r2SCAN predicts that Ba3Fe2ZnO9 (No. 164) has a density of 6.562 g cm⁻³, an average nearest-neighbor distance ⟨dNN⟩ of 2.072 Å, an a of 5.585 Å, a lattice constant c of 6.866 Å and a mean nearest-neighbour (NN) distance of iron for a coordination number of 6 of 1.915 Å.
HSE06 predicts that MgBeSnPbP4 (I-4) has a density of 4.427 g cm⁻³, an average nearest-neighbor distance ⟨dNN⟩ of 2.334 Å, an a of 5.610 Å, a lattice constant c of 11.52 Å, a mean nearest-neighbour (NN) distance of tin for a coordination number of 4 of 2.534 Å and a mean nearest-neighbour (NN) distance of lead for a coordination number of 4 of 2.587 Å.
r2SCAN+D3(BJ) predicts that HfTiBr5I (No. 8) has a density of 4.857 g cm⁻³, an average nearest-neighbor distance ⟨dNN⟩ of 2.654 Å, a mean nearest-neighbour (NN) distance of titanium for a coordination number of 7 of 2.764 Å and a mean nearest-neighbour (NN) distance of hafnium for a coordination number of 7 of 2.739 Å.
r2SCAN predicts that SnGeSi2O8 (No. 1) has a density of 3.166 g cm⁻³, an average nearest-neighbor distance ⟨dNN⟩ of 1.676 Å, an a of 5.175 Å, a unit-cell parameter b of 5.213 Å, a lattice constant c of 7.302 Å and a mean nearest-neighbour (NN) distance of germanium for a coordination number of 4 of 1.745 Å.
r2SCAN predicts that Ba2Mn2Al5In (No. 139) has a density of 4.713 g cm⁻³, an average nearest-neighbor distance ⟨dNN⟩ of 2.596 Å, an a of 6.751 Å, a lattice constant c of 9.808 Å, a mean nearest-neighbour (NN) distance of aluminum for a coordination number of 2 of 2.386 Å and a mean nearest-neighbour (NN) distance of indium for a coordination number of 2 of 2.526 Å.
r2SCAN gives V3C2 (No. 127) a density of 6.368 g cm⁻³, an average nearest-neighbor distance ⟨dNN⟩ of 2.134 Å, an a of 5.621 Å, a lattice constant c of 2.919 Å and a mean nearest-neighbour (NN) distance of vanadium for a coordination number of 4 of 2.175 Å.
r2SCAN gives TiRh6Au2 (No. 71) a density of 13.32 g cm⁻³, an average nearest-neighbor distance ⟨dNN⟩ of 2.675 Å, an a of 3.853 Å, a unit-cell parameter b of 8.271 Å, a lattice constant c of 8.284 Å and a mean nearest-neighbour (NN) distance of rhodium for a coordination number of 12 of 2.748 Å.
PBEsol predicts that Fe2Co4Pd3Pt3 (No. 8) has a density of 13.25 g cm⁻³, an average nearest-neighbor distance ⟨dNN⟩ of 2.497 Å, an a of 25.68 Å, a unit-cell parameter b of 2.669 Å, a lattice constant c of 4.644 Å and a lattice parameter β (conventional cell) of 99.76 deg.
PBEsol gives CsLiTeBr5Cl (No. 1) a density of 3.525 g cm⁻³, an average nearest-neighbor distance ⟨dNN⟩ of 2.717 Å, an a of 6.841 Å, a unit-cell parameter b of 6.867 Å, a lattice constant c of 8.032 Å and a mean nearest-neighbour (NN) distance of chlorine for a coordination number of 2 of 2.533 Å.
HSE06 predicts that Sr3CoC3P2N (No. 6) has a density of 3.432 g cm⁻³, an average nearest-neighbor distance ⟨dNN⟩ of 1.902 Å, an a of 9.038 Å, a unit-cell parameter b of 5.719 Å, a lattice constant c of 9.124 Å and a lattice parameter β (conventional cell) of 117.1 deg.
PBEsol gives Li2CuTaTe4 (No. 111) a density of 5.188 g cm⁻³, an average nearest-neighbor distance ⟨dNN⟩ of 2.626 Å, an a of 6.499 Å, a lattice constant c of 5.826 Å and a mean nearest-neighbour (NN) distance of lithium for a coordination number of 4 of 2.751 Å.
r2SCAN gives Nb2Co5Ir (I4/mmm) a density of 11.32 g cm⁻³, an average nearest-neighbor distance ⟨dNN⟩ of 2.589 Å, an a of 5.201 Å, a lattice constant c of 7.292 Å, a mean nearest-neighbour (NN) distance of iridium for a coordination number of 12 of 2.593 Å and a mean nearest-neighbour (NN) distance of cobalt for a coordination number of 12 of 2.593 Å.